ZnHfN2 (Pna21) by r²SCAN => theoretical density 8.44 g/cm³, E<sub>coh</sub> 5.47 eV per atom
Tm<sub>5</sub>Pb<sub>3</sub>Ge (010) (C2/m) by r²SCAN => vacuum work function 4.73 eV
AgCoPtO<sub>4</sub> (011) (Imma), no spin by r²SCAN (remark: may be polar) => E<sub>surf</sub> 1.70 J m⁻²
FeAs2 (Pnnm), temperature: 300, grain: 50 by Boltzmann equation in PET-MAD, on a structure that the potential relaxed and DFT didn't => orientationally averaged lattice thermal conductivity κ<sub>lat</sub> with grain-boundary scattering (d = 50 nm, T = 300 K, ML potential, BTE) 15.70 W/(m K)
PbFCl-type calcium bromide fluoride (P4/nmm) by r2SCAN+rVV10 => net spin moment 0.00 μ_B/atom
Ba<sub>2</sub>MgH<sub>2</sub>O<sub>2</sub> (I4/mmm) by G0W0@r2SCAN => computed difference between the direct and fundamental G0W0 band gaps without excitonic effects 0.06 eV
CdO<sub>2</sub> (cadmium peroxide) (P4<sub>2</sub>/mnm) by DD-RSH-CAM with spin-orbit coupling => computed energy band gap 3.91 eV
ScHfCu<sub>4</sub> (110) (P4/mmm) by GGA-PBEsol => E<sub>surf</sub> 1.62 J m⁻²
Mg<sub>5</sub>Fe(CO<sub>3</sub>)<sub>6</sub> (P-3) by HSE => computed energy band gap 4.01 eV
Sn2GeSi (P63mc) by r²SCAN => theoretical density 5.02 g/cm³, energy relative to competing phases 94 meV atom⁻¹, E<sub>coh</sub> 3.67 eV per atom
UWO<sub>6</sub> (R-3) by r2SCAN+U => shear modulus G 47 GPa, E-modulus 96 GPa
Ti (titanium) (R-3m), spin-orbit: if heavy by r²SCAN => ω<sub>log</sub> 18.0 meV, clean-limit λ<sub>L</sub> (r2SCAN, SOC-corrected where applicable) 63 nm, ξ<sub>0</sub> (clean limit, r2SCAN + any SOC correction) 25 nm, r2SCAN Fermi-surface spread of the superconducting gap Δ<sub>k</sub>, including any spin-orbit correction 35 %, electron–phonon coupling constant times mean square phonon energy (r2SCAN, including any spin–orbit correction) 355 meV²